crystal & case & theory & remark & result \\
\hline
HI adsorbate on a clean NiSi(010) substrate, space group Pnma (No. 62, standard setting), b shortest & coverage 0.89 per nm², reacted: split into I (on Si) and H (on Si), 1 I-H bond opened & r2SCAN+rVV10 & not checked against measurements; the thin slab distorts; other products may be lower & reactive adsorption energy from the gas (negative if exothermic) -2.33 eV \\
α-cristobalite SiO2(101) with 2.4 OSiMe3 and 2.4 OH per nm² & - & HSE06//r2SCAN+rVV10 & one of several forms of this termination; a thin slab's edges, which may be those of its other face & valence band maximum relative to the vacuum level -7.51 eV \\
amorphous HfO2 with 6.7 OH per nm² & acetic acid adsorbed, 1.19 nm² cell & transition-state theory on HSE06-D3(BJ)//r2SCAN+rVV10 & not checked against measurements; one patch of a glass that a learned potential made & Arrhenius activation energy of molecular desorption (250 °C) 1.24 eV; log10 of the rate constant of molecular desorption in s⁻¹ (150 °C) 2.8; log10 of the rate constant of molecular desorption in s⁻¹ (250 °C) 5.6; log10 of the rate constant of molecular desorption in s⁻¹ (350 °C) 7.5; log10 of the rate constant of molecular desorption in s⁻¹ (450 °C) 8.9 \\
oxidation of Si(SiH3)(SnH3)(OH)-SiH3 (a cluster analogue of SiGeSn) at its Si-Si linkage by H2O2 in aqueous media & etchant conc. 1 M, single-step oxidation, 3 added explicit H₂O & r2SCAN-D4/SMD//B3LYP-D4 & this method missed its lab check; a lower path may exist & Gibbs energy barrier at 25 °C (largest rise from the reactants or any minimum reached first) 77.4 kJ/mol; log10 of the Eyring rate per bond in s⁻¹ (25 °C, 1 mol/L of etchant) -0.8 \\
the gas-phase dissociative ionization e⁻ + Se(vinyl) → Se⁺ + C2H3 + 2 e⁻ & - & PBE0-D3(BJ)//ωB97X-D3(BJ) & not checked against measurements & thermochemical threshold energy at 0 K 13.00 eV \\
AlHI* → AlH* + I* on Mo(110) & - & harmonic transition-state theory on optB88-vdW//rev-vdW-DF2 & the same calculation in rev-vdW-DF2 missed its lab check on barriers & log10 of the backward rate constant in s⁻¹ (300 °C, per site at unit coverages) 9.1 \\
amorphous In-Ga-O with In:Ga = 1:1 & O atom (bonded to 1 In and 2 Ga; 2.76 Å from the defect) at an O vacancy holding one H (charge -1; as H on metal; the missing O was bonded to 3 In; nearest metals In at 1.6 Å, In at 2.1 Å, Ga at 3.1 Å, In at 3.5 Å and In at 3.6 Å) & LAK on r2SCAN geometries & such values missed their lab check; a learned potential made the glass; it may ionize in a larger cell; metals trap two of the electrons, and in HSE06 such forms are almost never as stable as charge +1 & quadrupole coupling C_Q of ¹⁷O 5.67 MHz \\
Sn substituting for Ta in amorphous Ru50Ta50 & averaged over sites & RPBE on r2SCAN geometries & not checked against measurements; a learned potential made the glass; only 2 sites gave a value & substitution energy (against bulk Sn and bulk Ta) 0.57 eV \\
glassy Ga2O3 & Ga atom (neighbours O at 1.92, 1.97, 1.97, 1.99 and 2.05 Å; H at 1.72 Å; nearest metal Ga at 2.69 Å; 1.72 Å from the defect) at interstitial H (charge -1; as H on metal; nearest metals Ga at 1.7 Å, Ga at 1.8 Å, Ga at 2.6 Å, Ga at 3.2 Å and Ga at 3.4 Å) & LAK on r2SCAN geometries & such values missed their lab check; a learned potential made the glass; usually not the lowest form at this charge & quadrupole coupling C_Q of ⁷¹Ga 6.8 MHz; field-gradient asymmetry η 0.70 \\
(111) surface of diamond covered with hydrogen except at the reaction site & reaction C2H4(g) → C2H4* (addition to dangling bonds; one C atom bonds to each site) at two neighbouring top atoms (bare C and bare C), periodic surface cell, 0.88 nm² & r2SCAN+rVV10 & - & length of the new C-C bond in the product (shorter of two) 1.56 Å; length of the new C-C bond in the product (longer of two) 1.56 Å \\
MoSi2 & step edge parallel to [1-10] between (110) terraces, C11b structure, unreconstructed, one layer high, from the vicinal (1 1 -1) surface with terraces 7.8 Å wide, third lowest-energy edge termination in PBEsol at midway chemical potentials, whose least coordinated atom is Mo with 5 neighbours, with 1 fewer Si atom per period than the crystal and its terraces would have & RPBE on rescaled PBEsol geometries & such dipoles came out smaller than the few measured ones & step dipole moment per period (positive if it lowers the work function) 0.535 D \\
reaction SiCl2(OH2)⁺(g) → SiCl2(g) + H2O⁺(g) & - & ωB97M-V//ωB97X-D3(BJ) & not checked against measurements & dissociation energy at 0 K 4.68 eV \\
Nb2O5 model cluster NbO(OH)2-ONbO(OH)2 at the second transition state of its niobium–oxygen bond scission by HCl in aqueous medium & 3 further explicit waters, etchant at 1 mol/L, its parts already together, a path on which the metal first binds the new group; at this point: 2 H transfers & ωB97M-V/SMD//B3LYP-D4 & - & Nb-O Wiberg bond order (bond to the leaving group) 0.76; intrinsic atomic orbital charge on the central Nb 1.78 e; intrinsic atomic orbital charge on the leaving O -0.82 e \\
OH-terminated amorphous InGaZnO4 (6.9 OH nm⁻²) & O atom (bonded to C and Al, and to Ga of the surface) of intact adsorbed AlMe2(OiPr), surface concentration Γ = 0.86 nm⁻² & HSE06 ΔSCF on r2SCAN+rVV10 geometries & its lab check passed, but had no case like this; one small patch, and a learned potential made the glass; the surface is metastable, as it has a lower form; a bond of the surface opens & core-level O 1s binding energy (from the vacuum level of the adsorbate-free surface, calibrated to one measured line) 536.82 eV; core-level O 1s binding-energy shift (relative to the substrate's own line) 2.28 eV \\
amorphous In-Ga-Zn-O (In:Ga:Zn = 2:2:1) & O atom (bonded to 2 Ga and 1 Zn; 2.89 Å from the defect) at interstitial H (charge -1; as a hydroxyl; nearest metals Ga at 2.3 Å, In at 2.7 Å, Ga at 2.9 Å, In at 2.9 Å and Ga at 2.9 Å) & LAK on r2SCAN geometries & such values missed their lab check; a learned potential made the glass; metals trap two of the electrons, and in HSE06 such forms are almost never as stable as charge +1 & quadrupole coupling C_Q of ¹⁷O 5.42 MHz \\
gas-phase reaction Bi(SiMe3)Cl2 → BiCl2 + SiMe3 & - & PBE0-D3(BJ) & - & Bi-Si distance to the leaving ligand in the reactant 2.694 Å; total Wiberg-Mayer bond order to the leaving ligand 0.88; relaxed force constant of the bond that breaks 114 N/m; Bader charge on the leaving ligand in the reactant 0.21 e; electronic dissociation energy to unrelaxed fragments 237 kJ/mol \\
dissociative electron ionisation of an isolated SiF2I2 molecule into SiF2I⁺, atomic iodine and 2 outgoing electrons & - & PBE0-D3(BJ)//ωB97X-D3(BJ) & not checked against measurements & thermochemical threshold energy at 0 K 11.37 eV \\
clean, unfunctionalized surface of amorphous Al2O3 & reaction MoOCl4 → MoOCl3* + Cl*, simulation cell cross-section 1.11 nm² & r2SCAN+rVV10 & one patch of a glass that a learned potential made & Mo-Cl distance at the transition state (a bond that the reaction breaks) 2.52 Å; lower bound on the transition state's imaginary frequency 185 cm-1; zero-point correction to the transition-state energy (relative to the separated reactants) 0.00 eV \\
gas-phase reaction MoCp(allyl)(CO)2 + H2 → MoCpH(CO)2 + propene & - & PBE0-D3(BJ) & not checked against measurements; oxidative addition wasn't searched & activation enthalpy at 298 K (one step, from separated reactants) 199.2 kJ/mol; activation entropy at 298 K and 1 bar (one step, from separated reactants) -106 J/(mol K) \\
Si & Zn–Fe defect pair (Zn_Si–Fe_i), charge 0, spin 2, about Cs symmetry, nucleus: Si with 4 Si at 2.36 to 2.40 Å and 1 Fe at 2.91 Å, 2.91 Å from the atom with the most spin, mean of 2 alike & r2SCAN on HSE06 geometries & the isotropic part lacks core polarization & isotropic ²⁹Si hyperfine coupling a -6.59 MHz; axial ²⁹Si hyperfine coupling b (A∥ = a + 2b) -0.50 MHz \\
hydrolytic cleavage of the silicon–oxygen bond of the SiO2 model compound Si(OSiH3)2F-OSiH3 facilitated by aqueous H3PO4 & 3 additional explicit water molecules, 1 M etchant, associative mechanism & PBE0-D3(BJ)/SMD//B3LYP-D4 & this method missed its lab check & Gibbs energy barrier at 25 °C (largest rise from the reactants or any minimum reached first) 63.6 kJ/mol; log10 of the Eyring rate per bond in s⁻¹ (25 °C, 1 mol/L of etchant) 1.7 \\
SiBrCl adspecies on the Si termination of tetragonal WSi2(112) & - & rev-vdW-DF2 & - & net Bader charge on the adsorbate -0.11 e; work function change on adsorption (one adsorbate per 1.24 nm²) 0.29 eV; highest harmonic wavenumber of the adsorbate 506 cm-1 \\
CH3C(CH)NH2* on Rh(111) & - & r2SCAN+rVV10//rev-vdW-DF2 & the same calculation in rev-vdW-DF2 missed its lab check; the slab's lower magnetic state isn't used & formation energy (against CH4(g), NH3(g) and H2(g)) 1.75 eV \\
In–Sb bond cleavage in InCl2(H2O)-SbH2 (a cluster model of InSb) by HBr in aqueous solution & 3 additional explicit water molecules, 1 M preassociated etchant, incoming ligand binds to the metal first & ωB97M-V/SMD//B3LYP-D4 & this method missed its lab check; the change with temperature is unreliable; the metal has fewer neighbors than in many solids, so may react far more easily than its film; the metal may hold too few waters; ωB97M-V's barriers on metals are below measured ones & Gibbs energy barrier at 80 °C (largest rise from the reactants or any minimum reached first) 81.6 kJ/mol; log10 of the Eyring rate per bond in s⁻¹ (80 °C, 1 mol/L of preassociated etchant) 0.8 \\